{"formula": "PdPb3", "sg": "Pmmn", "xc": "DFT-r2SCAN", "density [g/cm³]": 11.23, "mean distance to the nearest neighbour [Å]": 2.839, "lattice constant a [Å]": 3.579, "lattice constant b [Å]": 6.574, "lattice constant c [Å]": 9.150, "mean distance from the Pb site to its first shell of neighbours [Å]": 3.290}
{"formula": "Cu2CdSnTe4", "sg": "Ama2", "xc": "SevenNet-l3i5 (machine-learned potential)", "bulk modulus [GPa]": 42}
{"formula": "Pd5ZnBi", "sg": "P4/mmm", "xc": "DFT-PBEsol", "volume [Å³ per atom]": 17}
{"formula": "ZrTiV3Ni", "sg": "R3m", "xc": "DFT-HSE06", "density of states within about 0.2 eV of the Fermi level [states/eV per atom]": 0.624}
{"formula": "Ir3Ni4", "sg": "Imm2", "xc": "DFT-r2SCAN", "net moment [μB per atom]": 0.5}
{"formula": "Ga3AlTeSe3", "sg": "P3m1", "case": "at 1 GPa", "xc": "HSE06+D3", "lattice constant a [Å]": 3.814, "lattice constant c [Å]": 32.38, "density [g/cm³]": 4.892, "mean distance to the nearest neighbour [Å]": 2.477, "shortest distance from Al to its first shell of neighbours [Å]": 2.458, "longest distance from Al to its first shell of neighbours [Å]": 2.594}
{"formula": "Mg4ZnS4Se", "sg": "R3m", "xc": "DFT-PBEsol", "energy of formation [eV per atom]": -1.3}
{"formula": "Sr3NiSb2O9", "sg": "P-3m1", "xc": "PET-OMat-S (machine-learned potential)", "remark": "without LO-TO splitting", "top optical phonon [cm⁻¹]": 764}
{"formula": "CeLu2In3", "sg": "P4/mmm", "xc": "DFT (LDA)", "calculated band gap [eV]": 0.0}
{"formula": "LuAsO3", "sg": "R3m", "xc": "DFT-HSE06", "remark": "doubtful", "hole mass (harmonic mean over directions) [m_e]": 4.307}
{"formula": "CsCdZn3As3", "sg": "Pmm2", "xc": "PBEsol+D3", "energy of formation [eV per atom]": -0.2}
{"formula": "Y2SeH4", "sg": "R-3m", "xc": "MGGAC", "mean electron mass [electron masses]": 0.55}
{"formula": "AuPSe2", "sg": "Pm", "case": "on the lattice of AuPS2", "xc": "PBEsol+D3", "density of states within about 0.2 eV of the Fermi level [states/eV per atom]": 0.289, "mean Fermi velocity [10⁵ m/s]": 3.706}
{"formula": "chalcopyrite AgGaS2", "sg": "I-42d", "xc": "DFT-PBEsol", "mean electron mass [electron masses]": 0.12}
{"formula": "CaIr2Pb7", "sg": "I4/mmm", "xc": "optB88-vdW", "density of states within about 0.2 eV of the Fermi level [states/eV per atom]": 0.585}
{"formula": "Cd3N2", "sg": "R-3c", "xc": "DFT-PBEsol", "volume [Å³ per atom]": 15}
{"formula": "Cu2ZnSiS4", "sg": "Pc", "case": "-1.5% uniaxial strain along [100], other dimensions held", "xc": "DFT-PBEsol", "mean electron mass [electron masses]": 0.21}
{"formula": "Pt3NiGe4", "sg": "Pm", "xc": "DFT (LDA)", "density of states within about 0.2 eV of the Fermi level [states/eV per atom]": 0.316}
{"formula": "Co2PtCu", "sg": "P4mm", "xc": "DFT-PBEsol", "net moment [μB per atom]": 0.9}
{"formula": "MnSnS4", "sg": "P2/m", "case": "no spin", "xc": "MS2", "density of states within about 0.4 eV of the Fermi level [states/eV per atom]": 0.963}
{"formula": "Na2SnI4", "sg": "Cmmm", "xc": "SCAN+rVV10", "energy of formation [eV per atom]": -1.2}
{"formula": "HfSnSSe3", "case": "two-dimensional crystal, on the lattice of TiSnSSe3", "xc": "DFT-r2SCAN", "work function [eV]": 6.1}
{"formula": "Ba3SeO6", "sg": "R-3", "xc": "DFT-r2SCAN", "energy of formation [eV per atom]": -2.3}
{"formula": "BaLa2MnS5", "sg": "I4/mcm", "case": "no spin", "xc": "SOGGA", "remark": "doubtful: it includes the strain energy of another functional's geometry", "energy relative to the ferromagnetic start [meV per Mn atom]": 1204}